{"formula": "zinc-blende GaAs", "sg": "F-43m", "case": "Sb on Ga's site, charge +1, 1 unpaired electron, no free-carrier scattering, 1e20 defects/cm³", "xc": "r2SCAN + T-matrix and Boltzmann transport", "remark": "this method missed its lab check on dopants that give free carriers; the defect's scattering is probably a little low; leaves out scattering by the defect's spin or reorientation", "phonon heat conductivity at a temperature of 200 K [W/mK]": 26.5, "phonon heat conductivity at a temperature of 400 K [W/mK]": 15.8, "phonon heat conductivity at a temperature of 600 K [W/mK]": 11.3}
{"formula": "4H-SiC", "case": "Ir_Si defect, 4H, hex. Si site, net charge +1, 1E+20 defects/cc, excl. free-carrier scattering, orientation avg.", "xc": "r2SCAN + T-matrix and Boltzmann transport", "remark": "this method missed its lab check on dopants that give free carriers; the defect's scattering is probably a little low", "phonon heat conductivity at a temperature of 200 K [W/mK]": 186, "phonon heat conductivity at a temperature of 400 K [W/mK]": 112, "phonon heat conductivity at a temperature of 600 K [W/mK]": 82.6}
{"formula": "zinc-blende InP", "case": "B_P defect, charge -2, defect conc. 1E20 cm-3, w/o free-carrier scattering", "xc": "HSE06 (partly with r2SCAN force constants) + T-matrix and Boltzmann transport", "remark": "the same calculation in r2SCAN missed its lab check on dopants that give free carriers; the defect's scattering is probably a little low", "phonon heat conductivity at a temperature of 200 K [W/mK]": 64.7, "phonon heat conductivity at a temperature of 400 K [W/mK]": 32.8, "phonon heat conductivity at a temperature of 600 K [W/mK]": 21.4}
{"formula": "2H-AlN", "case": "P_Al defect, isotropic average, with 1e20 neutral defects per cm³", "xc": "PBEsol (partly with r2SCAN force constants) + T-matrix and Boltzmann transport", "remark": "the same calculation in r2SCAN missed its lab check", "phonon heat conductivity at a temperature of 200 K [W/mK]": 176, "phonon heat conductivity at a temperature of 400 K [W/mK]": 98.1, "phonon heat conductivity at a temperature of 600 K [W/mK]": 71.0}
{"formula": "wurtzite ZnO", "sg": "P63mc", "case": "Er on Zn's site, charge +1, no free-carrier scattering, 1e20 defects/cm³, averaged over directions", "xc": "r2SCAN + T-matrix and Boltzmann transport", "remark": "this method missed its lab check on dopants that give free carriers; the defect's scattering is probably a little low", "phonon heat conductivity at a temperature of 200 K [W/mK]": 36.6, "phonon heat conductivity at a temperature of 400 K [W/mK]": 20.7, "phonon heat conductivity at a temperature of 600 K [W/mK]": 14.1}
{"formula": "zinc-blende BP", "sg": "F-43m", "case": "interstitial Na, charge +1, no free-carrier scattering, 1e20 defects/cm³", "xc": "r2SCAN + T-matrix and Boltzmann transport", "remark": "this method missed its lab check on dopants that give free carriers", "phonon heat conductivity at a temperature of 200 K [W/mK]": 401, "phonon heat conductivity at a temperature of 400 K [W/mK]": 181, "phonon heat conductivity at a temperature of 600 K [W/mK]": 125}
{"formula": "wurtzite GaN", "sg": "P63mc", "case": "Gd on Ga's site, neutral, 1e20 defects/cm³, averaged over directions", "xc": "r2SCAN + T-matrix and Boltzmann transport", "remark": "this method missed its lab check", "phonon heat conductivity at a temperature of 200 K [W/mK]": 129, "phonon heat conductivity at a temperature of 400 K [W/mK]": 79.3, "phonon heat conductivity at a temperature of 600 K [W/mK]": 59.1}
{"formula": "rhombohedral GaInZnO4", "sg": "R3m", "case": "P_Zn defect, ordered cell, q = +3, no phonon-electron scattering, n_def = 1e20 cm⁻³, isotropic average", "xc": "r2SCAN + T-matrix and Boltzmann transport", "remark": "this method missed its lab check on dopants that give free carriers; the defect's scattering is probably a little low; the real, disordered material conducts heat much less well", "phonon heat conductivity at a temperature of 200 K [W/mK]": 25.1, "phonon heat conductivity at a temperature of 400 K [W/mK]": 12.6, "phonon heat conductivity at a temperature of 600 K [W/mK]": 8.64}
{"formula": "corundum (Al2O3)", "case": "N_i defect, q = -3, defect density 1×10²⁰ cm⁻³, without phonon-carrier scattering, orientational average", "xc": "PBEsol (partly with r2SCAN force constants) + T-matrix and Boltzmann transport", "remark": "the same calculation in r2SCAN missed its lab check on dopants that give free carriers; the defect's scattering is probably a little low", "phonon heat conductivity at a temperature of 200 K [W/mK]": 44.8, "phonon heat conductivity at a temperature of 400 K [W/mK]": 20.0, "phonon heat conductivity at a temperature of 600 K [W/mK]": 13.7}
{"formula": "m-ZrO2", "case": "Sn_Zr defect, isotropic average, with 1e20 neutral defects per cm³", "xc": "HSE06 (partly with r2SCAN force constants) + T-matrix and Boltzmann transport", "remark": "the same calculation in r2SCAN missed its lab check; the host's anharmonic force constants fit less well than usual", "phonon heat conductivity at a temperature of 200 K [W/mK]": 15.7, "phonon heat conductivity at a temperature of 400 K [W/mK]": 7.69, "phonon heat conductivity at a temperature of 600 K [W/mK]": 5.39}
{"formula": "zinc-blende GaP", "sg": "F-43m", "case": "Ta on Ga's site, neutral, 2 unpaired electrons, 1e20 defects/cm³", "xc": "HSE06 (partly with r2SCAN force constants) + T-matrix and Boltzmann transport", "remark": "the same calculation in r2SCAN missed its lab check; leaves out scattering by the defect's spin or reorientation; from a small supercell, whose images affect the defect strongly", "phonon heat conductivity at a temperature of 200 K [W/mK]": 53.0, "phonon heat conductivity at a temperature of 400 K [W/mK]": 29.9, "phonon heat conductivity at a temperature of 600 K [W/mK]": 21.6}
{"formula": "zinc-blende GeSi", "sg": "F-43m", "case": "Zr_Si defect, ordered approximant, 1e20 defects/cc, charge state 0, Zr in its relaxed off-site position", "xc": "HSE06 (partly with r2SCAN force constants) + T-matrix and Boltzmann transport", "remark": "the same calculation in r2SCAN missed its lab check; from a small supercell, whose images affect the defect strongly; the real, disordered material conducts heat much less well", "phonon heat conductivity at a temperature of 200 K [W/mK]": 50.0, "phonon heat conductivity at a temperature of 400 K [W/mK]": 29.9, "phonon heat conductivity at a temperature of 600 K [W/mK]": 23.1}
{"formula": "C", "sg": "Fd-3m", "case": "Pt on C's site, charge -1, 3 unpaired electrons, no free-carrier scattering, 1e20 defects/cm³", "xc": "HSE06 (partly with r2SCAN force constants) + T-matrix and Boltzmann transport", "remark": "the same calculation in r2SCAN missed its lab check on dopants that give free carriers; leaves out scattering by the defect's spin or reorientation; from a small supercell, whose images affect the defect strongly", "phonon heat conductivity at a temperature of 200 K [W/mK]": 515, "phonon heat conductivity at a temperature of 400 K [W/mK]": 468, "phonon heat conductivity at a temperature of 600 K [W/mK]": 430}
{"formula": "B1 MgO", "case": "Pt_Mg defect, charge state 0, 2 unpaired spins, defect concentration 1e20 cm⁻³", "xc": "PBEsol (partly with r2SCAN force constants) + T-matrix and Boltzmann transport", "remark": "the same calculation in r2SCAN missed its lab check; leaves out scattering by the defect's spin or reorientation", "phonon heat conductivity at a temperature of 200 K [W/mK]": 50.4, "phonon heat conductivity at a temperature of 400 K [W/mK]": 29.4, "phonon heat conductivity at a temperature of 600 K [W/mK]": 19.7}
{"formula": "c-BAs", "case": "Zn on B's site, charge -1, no free-carrier scattering, 1e20 defects/cm³", "xc": "HSE06 (partly with r2SCAN force constants) + T-matrix and Boltzmann transport", "remark": "the same calculation in r2SCAN missed its lab check on dopants that give free carriers", "phonon heat conductivity at a temperature of 200 K [W/mK]": 218, "phonon heat conductivity at a temperature of 400 K [W/mK]": 136, "phonon heat conductivity at a temperature of 600 K [W/mK]": 108}
{"formula": "diamond-cubic Ge", "sg": "Fd-3m", "case": "Zr on Ge's site, neutral, Zr relaxed off the site, 1e20 defects/cm³", "xc": "PBEsol (partly with r2SCAN force constants) + T-matrix and Boltzmann transport", "remark": "the same calculation in r2SCAN missed its lab check; from a small supercell, whose images affect the defect strongly; the host's gap nearly or wholly closes in this functional", "phonon heat conductivity at a temperature of 200 K [W/mK]": 33.2, "phonon heat conductivity at a temperature of 400 K [W/mK]": 19.7, "phonon heat conductivity at a temperature of 600 K [W/mK]": 14.0}